First-principles data

When trigonal Zn3Cd2MgS6 [P3m1, #156] is calculated with mBEEF, the me* is 0.22 m_0.
When trigonal AlGaInAs3 [P3m1, #156] is calculated with r2SCAN+D3(BJ), the me* is 0.07 m_0.
When monoclinic BiK2YSeS3 [Pm, #6] is calculated with r2SCAN, the me* is 0.42 m_0.
When Au2AsPSe8 [P1] is calculated with rVV10 (remark: doubtful), the me* is 0.47 m_0.
We ran GAM on Ag2GaAlO4 [I-4] and found that its me* is 0.28 m_0.
We ran optB86b-vdW on orthorhombic Al2Ga2N3P [Cmm2, #35] (remark: doubtful: the gap is so narrow that the bands may be inverted) and found that its me* is 0.27 m_0.
When rhombohedral TaS2H [R3m, #160] is calculated with SCAN+rVV10 (remark: doubtful), the me* is 0.65 m_0.
We ran r2SCAN+D3(BJ) on monoclinic PbZr2GeS6Se2 [Cm, #8] and found that its me* is 0.61 m_0.
We ran PBEsol on rhombohedral BaRaSe2 [R-3m, #166] and found that its me* is 0.41 m_0.
We ran PBEsol on monoclinic magnesium metatitanate [C2/m, #12] (remark: doubtful) and found that its me* is 1.56 m_0.
We ran HSE06 on rhombohedral Al3InBAs5 [R3m, #160] (remark: doubtful: the gap is so narrow that the bands may be inverted) and found that its me* is 0.10 m_0.
When monoclinic BaKBO3 [C2/m, #12] is calculated with OFR2, the me* is 0.60 m_0.
We ran WC on RbBiSe2 [R-3m] and found that its me* is 0.17 m_0.
We ran PBEsol on tetragonal InYOSe2 [P4/nmm, #129] and found that its me* is 0.16 m_0.
We ran PBEsol on Li2AuCl [Fm-3m] and found that its me* is 0.19 m_0.
When monoclinic AlGa2P2As [Cm, #8] is calculated with optB88-vdW, the me* is 0.11 m_0.
We ran r2SCAN on monoclinic Ti2ZrMg3N6 [C2/m, #12] (remark: doubtful) and found that its me* is 0.44 m_0.
When Cd2P2O7 [C2/m] is calculated with PBEsol, the me* is 0.40 m_0.
When cubic HfRb2Br6 [Fm-3m, #225] is calculated with mBEEF (remark: doubtful), the me* is 1.80 m_0.
We ran r2SCAN on tetragonal CdCaCs2Sb2 [P-4m2, #115] and found that its me* is 0.17 m_0.
When orthorhombic CdBeSe2 [Pmn2_1, #31] is calculated with r2SCAN, the me* is 0.18 m_0.
We ran rVV10 on triclinic AlZnCl4 [P-1, #2] and found that its me* is 0.70 m_0.
We ran r2SCAN on tetragonal V2BiScO8 [I-4m2, #119] and found that its me* is 1.38 m_0.
We ran optB88-vdW on BaSrCaF6 [Imm2] and found that its me* is 0.52 m_0.